Computed values

With r2SCAN on HSE06 geometries, we obtain for H(i)-N(B) in hexagonal boron nitride (at the measured lattice, charge 0, spin 1/2, about Cs symmetry, nucleus: B with 3 N at 1.43 to 1.44 Å, 2.44 Å from the atom with the most spin, mean of 2 alike) a quadrupole coupling eQVzz/h of ¹¹B of 3.66 MHz and a net spin on the atom (in its Voronoi cell) of 0.019 electrons.